Calculated properties

the Boltzmann equation for a metal (on r²SCAN's electron-phonon coupling, with PBEsol's spin-orbit correction) run on LaPt₅ [P6/mmm] finished: electron λ_mfp (300 K, r2SCAN, any SOC correction applied) = 4.3 nm, intrinsic (phonon-limited) resistivity ρ_e-ph at T = 300 K (r²SCAN plus SOC correction, if any) = 32.73 μΩ cm, electrical resistivity of a square nanowire 8 nm wide at 300 K (r2SCAN, with any SOC correction) = 25.4 μΩ cm, Drude momentum relaxation time of electrons at 300 K in r2SCAN, with any spin-orbit coupling correction included = 8.8 fs, resistivity anisotropy ρ_max/ρ_min = 2.40, phonon-limited resistivity along the most conductive direction at 300 K = 20.01 μΩ cm
phonons alone in r²SCAN, at 300 K run on Zr4BN [Imma] finished: electron λ_mfp (300 K, r2SCAN, any SOC correction applied) = 9.1 nm, intrinsic (phonon-limited) resistivity ρ_e-ph at T = 300 K (r²SCAN plus SOC correction, if any) = 32.08 μΩ cm
the Boltzmann equation for a metal (on r²SCAN's electron-phonon coupling, with PBEsol's spin-orbit correction) run on Na₅Sn₂ [R3̄m] finished: electron λ_mfp (300 K, r2SCAN, any SOC correction applied) = 10.9 nm, resistivity due to electron-phonon scattering at 300 K = 34.95 μΩ cm, electrical resistivity of a square nanowire 8 nm wide at 300 K (r2SCAN, with any SOC correction) = 63.3 μΩ cm, Drude momentum relaxation time of electrons at 300 K in r2SCAN, with any spin-orbit coupling correction included = 17.9 fs, maximum-to-minimum directional resistivity ratio from r2SCAN with any spin-orbit coupling correction = 1.76, electrical resistivity due to phonon scattering at 300 K in the direction of highest conductivity (r²SCAN plus any spin-orbit coupling correction) = 29.90 μΩ cm
phonons alone in r²SCAN, at 300 K run on CaNiGa2 [Cmcm] finished: electron λ_mfp (300 K, r2SCAN, any SOC correction applied) = 7.6 nm, intrinsic (phonon-limited) resistivity ρ_e-ph at T = 300 K (r²SCAN plus SOC correction, if any) = 17.67 μΩ cm
phonons alone in r²SCAN, at 300 K run on Co₃DySi₂ [Imma] finished: electron λ_mfp (300 K, r2SCAN, any SOC correction applied) = 13.7 nm, resistivity due to electron-phonon scattering at 300 K = 20.93 μΩ cm
phonons alone in r²SCAN, at 300 K run on NiPdSi₂ [P2₁/m] finished: electron λ_mfp (300 K, r2SCAN, any SOC correction applied) = 9.0 nm, resistivity due to electron-phonon scattering at 300 K = 15.64 μΩ cm
phonons alone in r²SCAN, at 300 K run on LiPd2Ag3 [Cmmm] finished: electron λ_mfp (300 K, r2SCAN, any SOC correction applied) = 39.0 nm, intrinsic (phonon-limited) resistivity ρ_e-ph at T = 300 K (r²SCAN plus SOC correction, if any) = 3.49 μΩ cm
the Boltzmann equation for a metal (on r²SCAN's electron-phonon coupling, with PBEsol's spin-orbit correction) run on Au₂Ga₂Sr [P4/nmm] finished: electron λ_mfp (300 K, r2SCAN, any SOC correction applied) = 4.4 nm, intrinsic (phonon-limited) resistivity ρ_e-ph at T = 300 K (r²SCAN plus SOC correction, if any) = 36.31 μΩ cm, electrical resistivity of a square nanowire 8 nm wide at 300 K (r2SCAN, with any SOC correction) = 39.6 μΩ cm, Drude transport lifetime τ_tr at T = 300 K = 5.74 fs, maximum-to-minimum directional resistivity ratio from r2SCAN with any spin-orbit coupling correction = 2.88, electrical resistivity due to phonon scattering at 300 K in the direction of highest conductivity (r²SCAN plus any spin-orbit coupling correction) = 28.41 μΩ cm
phonons alone in r²SCAN, at 300 K run on Be₂Ni [Fddd] finished: electron λ_mfp (300 K, r2SCAN, any SOC correction applied) = 13.7 nm, resistivity due to electron-phonon scattering at 300 K = 10.27 μΩ cm
phonons alone in r²SCAN, at 300 K run on Ga₃Li₃Pd₂ [R3m] finished: electron λ_mfp (300 K, r2SCAN, any SOC correction applied) = 8.8 nm, resistivity due to electron-phonon scattering at 300 K = 12.05 μΩ cm
the Boltzmann equation for a metal (on r²SCAN's electron-phonon coupling, with PBEsol's spin-orbit correction) run on CdHf [P4/nmm] finished: electron λ_mfp (300 K, r2SCAN, any SOC correction applied) = 9.8 nm, intrinsic (phonon-limited) resistivity ρ_e-ph at T = 300 K (r²SCAN plus SOC correction, if any) = 21.34 μΩ cm, electrical resistivity of a square nanowire 8 nm wide at 300 K (r2SCAN, with any SOC correction) = 29.2 μΩ cm, Drude momentum relaxation time of electrons at 300 K in r2SCAN, with any spin-orbit coupling correction included = 11.0 fs, maximum-to-minimum directional resistivity ratio from r2SCAN with any spin-orbit coupling correction = 1.43, electrical resistivity due to phonon scattering at 300 K in the direction of highest conductivity (r²SCAN plus any spin-orbit coupling correction) = 19.20 μΩ cm
the Boltzmann equation for a metal (on r²SCAN's electron-phonon coupling, with PBEsol's spin-orbit correction) run on AgRbSn [I4/mmm] finished: electron λ_mfp (300 K, r2SCAN, any SOC correction applied) = 13.2 nm, intrinsic (phonon-limited) resistivity ρ_e-ph at T = 300 K (r²SCAN plus SOC correction, if any) = 31.51 μΩ cm, electrical resistivity of a square nanowire 8 nm wide at 300 K (r2SCAN, with any SOC correction) = 24.9 μΩ cm, Drude transport lifetime τ_tr at T = 300 K = 15.1 fs, maximum-to-minimum directional resistivity ratio from r2SCAN with any spin-orbit coupling correction = 122.59, electrical resistivity due to phonon scattering at 300 K in the direction of highest conductivity (r²SCAN plus any spin-orbit coupling correction) = 21.09 μΩ cm
phonons alone in r²SCAN, at 300 K run on MAX-phase GaNTi₂ finished: electron λ_mfp (300 K, r2SCAN, any SOC correction applied) = 7.6 nm, intrinsic (phonon-limited) resistivity ρ_e-ph at T = 300 K (r²SCAN plus SOC correction, if any) = 21.92 μΩ cm
phonons alone in r²SCAN, at 300 K run on La3CS2 [Fddd] finished: electron λ_mfp (300 K, r2SCAN, any SOC correction applied) = 5.5 nm, intrinsic (phonon-limited) resistivity ρ_e-ph at T = 300 K (r²SCAN plus SOC correction, if any) = 52.39 μΩ cm
the Boltzmann equation for a metal (on r²SCAN's electron-phonon coupling, with PBEsol's spin-orbit correction) run on AlC₂HfTa₂ [P6₃/mmc] finished: electron λ_mfp (300 K, r2SCAN, any SOC correction applied) = 10.1 nm, intrinsic (phonon-limited) resistivity ρ_e-ph at T = 300 K (r²SCAN plus SOC correction, if any) = 21.58 μΩ cm, electrical resistivity of a square nanowire 8 nm wide at 300 K (r2SCAN, with any SOC correction) = 28.8 μΩ cm, Drude transport lifetime τ_tr at T = 300 K = 17.3 fs, maximum-to-minimum directional resistivity ratio from r2SCAN with any spin-orbit coupling correction = 4.53, electrical resistivity due to phonon scattering at 300 K in the direction of highest conductivity (r²SCAN plus any spin-orbit coupling correction) = 15.98 μΩ cm
the Boltzmann equation for a metal (on r²SCAN's electron-phonon coupling, with PBEsol's spin-orbit correction) run on Hf3SiC [Cmcm] finished: electron λ_mfp (300 K, r2SCAN, any SOC correction applied) = 5.2 nm, intrinsic (phonon-limited) resistivity ρ_e-ph at T = 300 K (r²SCAN plus SOC correction, if any) = 29.83 μΩ cm, electrical resistivity of a square nanowire 8 nm wide at 300 K (r2SCAN, with any SOC correction) = 24.6 μΩ cm, Drude momentum relaxation time of electrons at 300 K in r2SCAN, with any spin-orbit coupling correction included = 10.2 fs, maximum-to-minimum directional resistivity ratio from r2SCAN with any spin-orbit coupling correction = 2.68, electrical resistivity due to phonon scattering at 300 K in the direction of highest conductivity (r²SCAN plus any spin-orbit coupling correction) = 17.44 μΩ cm
the Boltzmann equation for a metal (on r²SCAN's electron-phonon coupling, with PBEsol's spin-orbit correction) run on SnTeZr [P4/nmm] finished: electron λ_mfp (300 K, r2SCAN, any SOC correction applied) = 14.0 nm, intrinsic (phonon-limited) resistivity ρ_e-ph at T = 300 K (r²SCAN plus SOC correction, if any) = 37.14 μΩ cm, electrical resistivity of a square nanowire 8 nm wide at 300 K (r2SCAN, with any SOC correction) = 73.3 μΩ cm, Drude transport lifetime τ_tr at T = 300 K = 35.98 fs, maximum-to-minimum directional resistivity ratio from r2SCAN with any spin-orbit coupling correction = 9.21, electrical resistivity due to phonon scattering at 300 K in the direction of highest conductivity (r²SCAN plus any spin-orbit coupling correction) = 26.10 μΩ cm
phonons alone in r²SCAN, at 300 K run on InNZr₄ [P2/m] finished: electron λ_mfp (300 K, r2SCAN, any SOC correction applied) = 3.4 nm, resistivity due to electron-phonon scattering at 300 K = 85.24 μΩ cm
phonons alone in r²SCAN, at 300 K run on AgCu₇ [Fm3̄m] finished: electron λ_mfp (300 K, r2SCAN, any SOC correction applied) = 34.6 nm, resistivity due to electron-phonon scattering at 300 K = 2.19 μΩ cm
the Boltzmann equation for a metal (on r²SCAN's electron-phonon coupling, with PBEsol's spin-orbit correction) run on In4SbTe3 [I4/mmm] finished: electron λ_mfp (300 K, r2SCAN, any SOC correction applied) = 8.2 nm, intrinsic (phonon-limited) resistivity ρ_e-ph at T = 300 K (r²SCAN plus SOC correction, if any) = 19.35 μΩ cm, electrical resistivity of a square nanowire 8 nm wide at 300 K (r2SCAN, with any SOC correction) = 29.8 μΩ cm, Drude momentum relaxation time of electrons at 300 K in r2SCAN, with any spin-orbit coupling correction included = 7.0 fs, maximum-to-minimum directional resistivity ratio from r2SCAN with any spin-orbit coupling correction = 1.07, electrical resistivity due to phonon scattering at 300 K in the direction of highest conductivity (r²SCAN plus any spin-orbit coupling correction) = 18.92 μΩ cm
phonons alone in r²SCAN, at 300 K run on γ-N₃Nb₄ [I4/mmm] finished: electron λ_mfp (300 K, r2SCAN, any SOC correction applied) = 3.4 nm, resistivity due to electron-phonon scattering at 300 K = 35.86 μΩ cm [experiment: NbN0.75 (alloy): resistivity 109 μΩ cm (300 K)]
the Boltzmann equation for a metal (on r²SCAN's electron-phonon coupling, with PBEsol's spin-orbit correction) run on Hg₂Mg [I4/mmm] finished: electron λ_mfp (300 K, r2SCAN, any SOC correction applied) = 7.7 nm, intrinsic (phonon-limited) resistivity ρ_e-ph at T = 300 K (r²SCAN plus SOC correction, if any) = 18.92 μΩ cm, electrical resistivity of a square nanowire 8 nm wide at 300 K (r2SCAN, with any SOC correction) = 28.7 μΩ cm, Drude momentum relaxation time of electrons at 300 K in r2SCAN, with any spin-orbit coupling correction included = 6.2 fs, maximum-to-minimum directional resistivity ratio from r2SCAN with any spin-orbit coupling correction = 1.72, electrical resistivity due to phonon scattering at 300 K in the direction of highest conductivity (r²SCAN plus any spin-orbit coupling correction) = 16.29 μΩ cm
phonons alone in r²SCAN, at 300 K run on N₃YZr₂ [I4/mmm] finished: electron λ_mfp (300 K, r2SCAN, any SOC correction applied) = 5.2 nm, resistivity due to electron-phonon scattering at 300 K = 22.60 μΩ cm
phonons alone in r²SCAN, at 300 K run on TiNbTc2 [Fm-3m] finished: electron λ_mfp (300 K, r2SCAN, any SOC correction applied) = 8.9 nm, resistivity due to electron-phonon scattering at 300 K = 10.10 μΩ cm
phonons alone in r²SCAN, at 300 K run on Li5Cd7 [C2/m] finished: electron λ_mfp (300 K, r2SCAN, any SOC correction applied) = 12.2 nm, intrinsic (phonon-limited) resistivity ρ_e-ph at T = 300 K (r²SCAN plus SOC correction, if any) = 13.54 μΩ cm
the Boltzmann equation for a metal (on r²SCAN's electron-phonon coupling, with PBEsol's spin-orbit correction) run on BiIn₄Te₃ [I4/mmm] finished: electron λ_mfp (300 K, r2SCAN, any SOC correction applied) = 6.5 nm, resistivity due to electron-phonon scattering at 300 K = 24.67 μΩ cm, electrical resistivity of a square nanowire 8 nm wide at 300 K (r2SCAN, with any SOC correction) = 34.6 μΩ cm, Drude momentum relaxation time of electrons at 300 K in r2SCAN, with any spin-orbit coupling correction included = 6.3 fs, maximum-to-minimum directional resistivity ratio from r2SCAN with any spin-orbit coupling correction = 1.19, electrical resistivity due to phonon scattering at 300 K in the direction of highest conductivity (r²SCAN plus any spin-orbit coupling correction) = 23.35 μΩ cm
phonons alone in r²SCAN, at 300 K run on CaPdIn4 [Cmcm] finished: electron λ_mfp (300 K, r2SCAN, any SOC correction applied) = 10.6 nm, intrinsic (phonon-limited) resistivity ρ_e-ph at T = 300 K (r²SCAN plus SOC correction, if any) = 15.88 μΩ cm
the Boltzmann equation for a metal (on r²SCAN's electron-phonon coupling, with PBEsol's spin-orbit correction) run on α-tantalum hemicarbide [P3̄m1] finished: electron λ_mfp (300 K, r2SCAN, any SOC correction applied) = 14.9 nm, intrinsic (phonon-limited) resistivity ρ_e-ph at T = 300 K (r²SCAN plus SOC correction, if any) = 26.60 μΩ cm, electrical resistivity of a square nanowire 8 nm wide at 300 K (r2SCAN, with any SOC correction) = 57.2 μΩ cm, Drude transport lifetime τ_tr at T = 300 K = 24.7 fs, maximum-to-minimum directional resistivity ratio from r2SCAN with any spin-orbit coupling correction = 1.39, electrical resistivity due to phonon scattering at 300 K in the direction of highest conductivity (r²SCAN plus any spin-orbit coupling correction) = 21.60 μΩ cm
phonons alone in r²SCAN, at 300 K run on Mg2ZrCu [I4/mmm] finished: electron λ_mfp (300 K, r2SCAN, any SOC correction applied) = 7.2 nm, resistivity due to electron-phonon scattering at 300 K = 36.31 μΩ cm
the Boltzmann equation for a metal (on r²SCAN's electron-phonon coupling, with PBEsol's spin-orbit correction) run on PaPd₁₂Sc₃ [P4/mmm] finished: electron λ_mfp (300 K, r2SCAN, any SOC correction applied) = 22.6 nm, resistivity due to electron-phonon scattering at 300 K = 12.61 μΩ cm, electrical resistivity of a square nanowire 8 nm wide at 300 K (r2SCAN, with any SOC correction) = 25.4 μΩ cm, Drude momentum relaxation time of electrons at 300 K in r2SCAN, with any spin-orbit coupling correction included = 42.0 fs, maximum-to-minimum directional resistivity ratio from r2SCAN with any spin-orbit coupling correction = 1.32, electrical resistivity due to phonon scattering at 300 K in the direction of highest conductivity (r²SCAN plus any spin-orbit coupling correction) = 11.59 μΩ cm
the Boltzmann equation for a metal (on r²SCAN's electron-phonon coupling, with PBEsol's spin-orbit correction) run on Pd₁₂TaY₃ [P4/mmm] finished: electron λ_mfp (300 K, r2SCAN, any SOC correction applied) = 33.6 nm, intrinsic (phonon-limited) resistivity ρ_e-ph at T = 300 K (r²SCAN plus SOC correction, if any) = 9.19 μΩ cm, electrical resistivity of a square nanowire 8 nm wide at 300 K (r2SCAN, with any SOC correction) = 21.6 μΩ cm, Drude momentum relaxation time of electrons at 300 K in r2SCAN, with any spin-orbit coupling correction included = 47.5 fs, resistivity anisotropy ρ_max/ρ_min = 1.08, phonon-limited resistivity along the most conductive direction at 300 K = 8.95 μΩ cm
the Boltzmann equation for a metal (on r²SCAN's electron-phonon coupling, with PBEsol's spin-orbit correction) run on AsNiTa₂ [P2₁/m] finished: electron λ_mfp (300 K, r2SCAN, any SOC correction applied) = 4.3 nm, intrinsic (phonon-limited) resistivity ρ_e-ph at T = 300 K (r²SCAN plus SOC correction, if any) = 44.28 μΩ cm, electrical resistivity of a square nanowire 8 nm wide at 300 K (r2SCAN, with any SOC correction) = 48.2 μΩ cm, Drude momentum relaxation time of electrons at 300 K in r2SCAN, with any spin-orbit coupling correction included = 10.3 fs, resistivity anisotropy ρ_max/ρ_min = 2.13, phonon-limited resistivity along the most conductive direction at 300 K = 32.83 μΩ cm